Computed values

Q: What does DFT-r2SCAN give for cubic Si4Ge3C (space group P-43m) (remark: doubtful: it includes the strain energy of another functional's geometry)?
A: The mixing enthalpy with respect to F-43m SiC and F-43m SiGe is 285.5 meV per atom.